| Crystal | Space group | System | Method | Result |
|---|---|---|---|---|
| tetragonal MgGa2SiN4(102) | I-42m | - | r²SCAN+rVV10 | surface formation energy 2.4 J/m² |
| rhombohedral Y2C(0001) | R-3m | - | PBEsol | surface formation energy 0.8 J/m² |
| monoclinic MoTeO6 | P2/c | - | r²SCAN+U | density ρ 5.50 g/cm3; energy above the lowest-energy combination of other phases 15 meV/atom |
| monoclinic MoSi2O7 | Cc | neutral missing O atom, O-rich | r²SCAN+U | defect formation energy 2.8 eV |
| orthorhombic Pt2CuSi(201) | Pnma | - | r2SCAN | surface formation energy 1.3 J/m² |
| Ti19N21 | Cm | (20-1) surface | r2SCAN | surface formation energy 1.6 J/m² |
| trigonal GaSe | P-3m1 | - | the study of doping limits (r²SCAN+rVV10, against HSE06's band edges) | p-type Fermi-level pinning energy above the valence-band maximum -1.05 eV; n-type Fermi-level pinning position below the conduction band edge -0.17 eV |
| trigonal BaZr27Bi18N18 | P3m1 | - | r2SCAN | formation energy from the elements -1.2 eV/atom |
| triclinic Tl(IO3)(SeO4) | P-1 | - | r²SCAN+rVV10 | calculated energy gap 3.0 eV |
| cubic CsAcTi2O6 | Pm-3m | - | r²SCAN+rVV10 | net magnetic moment μ 0.0 μB per atom |
| monoclinic As2Se2S(20-1) | C2/m | - | r²SCAN+D4 | surface formation energy 0.3 J/m² |
| cubic Zr3Al | Pm-3n | - | r2SCAN | formation energy from the elements -0.3 eV/atom |